First-principles data

| Compound | Space group | Method | Result |
|---|---|---|---|
| orthorhombic Ca2HfO4 | Pbam | r²SCAN | occupation n_5d per Hf atom 1.7; centroid of the occupied Hf 5d PDOS (E_VBM = 0) -2.73 eV; occupation n_2p per O atom 5.2; centroid of the occupied O 2p PDOS (E_VBM = 0) -1.67 eV |
| orthorhombic FrZnSbTe3 | Cmcm | r2SCAN+rVV10 | occupation n_3d per Zn atom 10; occupied Zn 3d band center relative to the Fermi level -7.03 eV; occupation n_5s per Sb atom 1.9; occupied Sb 5s band center relative to the Fermi level -8.78 eV; occupation n_5p per Sb atom 2.7; occupation n_5s per Te atom 1.9 |
| monoclinic CuGa | C2/m | r²SCAN | occupation n_3d per Cu atom 9.7; occupied Cu 3d band center relative to the Fermi level -3.96 eV; occupation n_4s per Ga atom 1.2; occupied Ga 4s band center relative to the Fermi level -6.89 eV; occupation n_4p per Ga atom 2.4; occupied Ga 4p band center relative to the Fermi level -4.22 eV |
| cubic Y4IrIn | F-43m | r²SCAN | occupation n_4d per Y atom 2.0; occupied Y 4d band center relative to the Fermi level -1.66 eV; occupation n_5d per Ir atom 8.1; occupied Ir 5d band center relative to the Fermi level -2.74 eV; occupation n_5s per In atom 1.1; occupied In 5s band center relative to the Fermi level -5.74 eV |
| trigonal LaGaGe2 | P-3m1 | r²SCAN | occupation n_4p per Ga atom 1.8; occupied Ga 4p band center relative to the Fermi level -4.28 eV; occupation n_4s per Ge atom 1.3; occupied Ge 4s band center relative to the Fermi level -8.75 eV; occupation n_4p per Ge atom 2.8; occupied Ge 4p band center relative to the Fermi level -3.17 eV |
| tetragonal Pd4S | P-421c | r²SCAN | occupation n_4d per Pd atom 9.3; occupied Pd 4d band center relative to the Fermi level -2.58 eV; occupation n_3p per S atom 4.2; occupied S 3p band center relative to the Fermi level -6.36 eV |
| rhombohedral Sr2RhPdAl6 | R-3m | r²SCAN | occupation n_4d per Rh atom 8.6; occupied Rh 4d band center relative to the Fermi level -3.31 eV; occupation n_4d per Pd atom 9.4; occupied Pd 4d band center relative to the Fermi level -3.94 eV; occupation n_3p per Al atom 2.3; occupied Al 3p band center relative to the Fermi level -2.88 eV |
| monoclinic K3LaY2Te6 | C2/m | r2SCAN+rVV10 | occupation n_5s per Te atom 1.7; centroid of the occupied Te 5s PDOS (E_VBM = 0) -9.94 eV; occupation n_5p per Te atom 4.8; centroid of the occupied Te 5p PDOS (E_VBM = 0) -1.52 eV |
| tetragonal NbPd6Ga | P4/mmm | r²SCAN | occupation n_4d per Nb atom 3.9; occupied Nb 4d band center relative to the Fermi level -3.63 eV; occupation n_4d per Pd atom 9.2; occupied Pd 4d band center relative to the Fermi level -3.46 eV; occupation n_4s per Ga atom 1.3; occupied Ga 4s band center relative to the Fermi level -6.71 eV |
| BaAgIn3 | Cmcm | r²SCAN | occupation n_5p per Ba atom 6.0; occupied Ba 5p band center relative to the Fermi level -13.86 eV; occupation n_4d per Ag atom 9.8; occupied Ag 4d band center relative to the Fermi level -5.05 eV; occupation n_5s per In atom 1.3; occupied In 5s band center relative to the Fermi level -5.33 eV |
| hexagonal KSr(CO3)F | P-6m2 | r²SCAN | occupation n_3p per K atom 6.0; centroid of the occupied K 3p PDOS (E_VBM = 0) -12.12 eV; occupation n_2p per C atom 1.4; centroid of the occupied C 2p PDOS (E_VBM = 0) -5.60 eV; occupation n_2p per O atom 4.9; centroid of the occupied O 2p PDOS (E_VBM = 0) -2.77 eV |
| trigonal BaSnV2O8 | P-3 | r²SCAN | occupation n_3d per V atom 2.9; centroid of the occupied V 3d PDOS (E_VBM = 0) -2.73 eV; occupation n_2p per O atom 4.9; centroid of the occupied O 2p PDOS (E_VBM = 0) -1.76 eV |